DFT results

crystal & space group & system & functional & frequency below which heat is carried in 100 nm grains (50%) [cm-1] & frequency below which heat is carried in 100 nm grains (90%) [cm-1] \\
\hline
MnGeO & Imm2, #44 & at 300 K & r²SCAN & 71 & 229 \\
BaPdPtO6 & P312 & at 300 K & r²SCAN & 71 & 241 \\
Ho$_{2}$S$_{3}$ & Pnma, #62 & at 300 K & r²SCAN & 65 & 131 \\
Zn$_{2}$SiTe$_{4}$ & I-42m, #121 & at 600 K & r2SCAN+rVV10 & 36 & 73 \\
Sr4CrTaO8 & Cmmm & at 600 K & r2SCAN+U & 103 & 430 \\
V$_{2}$O$_{3}$F & Imma, #74 & at 600 K & r2SCAN+U & 140 & 350 \\
CuWO$_{3}$F$_{2}$ & P2$_{1}$/m, #11 & at 600 K & r²SCAN & 83 & 734 \\
pyroxene-type FeGeO$_{3}$ & - & at 300 K & r2SCAN+U & 84 & 221 \\
MnFe3O5 & Cmcm & at 600 K & r2SCAN+U & 100 & 304 \\
cotunnite HfO$_{2}$ & Pnma, #62 & at 300 K & r²SCAN & 113 & 426 \\
BaGa$_{4}$O$_{7}$ & P6$_{3}$/m, #176 & at 300 K & r²SCAN & 71 & 255 \\
Sr$_{5}$CaSe$_{6}$ & C2/m, #12 & at 600 K & r2SCAN+rVV10 & 71 & 116 \\
MnP$_{2}$O$_{8}$ & C2/c, #15 & at 300 K & r2SCAN+U & 102 & 286 \\
Ca$_{2}$TiO$_{4}$ & Fddd, #70 & at 300 K & r²SCAN & 93 & 252 \\
Al$_{5}$C$_{3}$N & P6$_{3}$/mmc, #194 & at 600 K & r²SCAN & 216 & 460 \\
Na4BeAlSi4O12Cl & I-4 & at 300 K & r²SCAN & 71 & 401 \\
Ca$_{2}$(CN$_{2}$)F$_{2}$ & P-3m1, #164 & at 600 K & r²SCAN & 122 & 242 \\
K$_{2}$B$_{2}$Se$_{7}$ & C2/c, #15 & at 300 K & r2SCAN+rVV10 & 29 & 100 \\
double perovskite Sr$_{2}$GdSbO$_{6}$ & - & at 600 K & r²SCAN & 65 & 224 \\
Cu$_{2}$SnSeS$_{2}$ & Cmc2$_{1}$, #36 & at 300 K & r²SCAN & 44 & 76 \\
Tl2Ni(H2P2O7)2·2H2O & P-1 & at 300 K & r2SCAN+U+rVV10 & 57 & 355 \\
TiO(IO$_{3}$)$_{2}$ & Cmc2$_{1}$, #36 & at 300 K & r2SCAN+rVV10 & 60 & 389 \\
MgAlB$_{14}$ & Imma, #74 & at 300 K & r²SCAN & 211 & 462 \\
Cs$_{2}$Y$_{2}$PaSe$_{6}$ & C2/m, #12 & at 600 K & r2SCAN+rVV10 & 39 & 158 \\